Computed values

HSE06 hybrid DFT gives trigonal Mg3S2Te [P-3m1] ([11-20] axis strained uniaxially by -2%) a calculated band gap of 0.6 eV. HSE06 hybrid DFT predicts that stannite Cu2ZnGeS4 [I-42m] has a calculated band gap of 1.8 eV. In the lab, it shows a band gap of 2.25 eV (stannite, 300 K, direct). HSE06+D3(BJ) gives C12H16Cl2AuN4O2 [P-1] (at 2 GPa) a calculated band gap of 0.0 eV. r2SCAN+D3(BJ) gives C6H11NO5 [P1] a calculated band gap of 5.3 eV.